compound, system, theory, remark, d_min(Ti–Ti) across the vacancy [Å]
V_N in a TiN(001)/a-SiO2/TiN(001) stack with 1.7 extra O atoms per nm², "electrode site coordinated to 6 Ti, 4.2 Å in from interface 1, density per area 8.6×10¹³ cm⁻²", r2SCAN, one site in one model, 3.03
V_N defect in the TiN(001)–a-HfO2–TiN(001) sandwich, "electrode surface layer at interface 1, local coordination 5×Ti, areal concentration 8.6×10¹³ cm⁻²", r2SCAN, one site in one model, 3.07